monoclinic Sn2Ge3 in C2/m, no. 12 / DFT-PBE / lattice parameter a 14.34 Å / unit-cell parameter b 4.329 Å / lattice constant c 10.59 Å / mass per unit volume 5.277 g/cc / mean nearest-neighbour (NN) spacing 2.584 Å / ∠(a, c) of the conventional cell 119.4 degrees
monoclinic ZrSnSe4 in C2/m, no. 12, two-dimensional (2D) nanosheet, thickness of 4 layers / DFT (LDA) / E_vac − EF 6.0 eV
rhombohedral Zr3WTiC5 in R3m, no. 160 / r2SCAN+SOC / density of states within about 0.4 eV of the Fermi energy 0.225 states/eV per atom
monoclinic HfZrS4 in C2/m, no. 12, two-dimensional (2D) nanosheet, thickness of 2 layers / PBE+D3(BJ) / ionisation energy 6.3 eV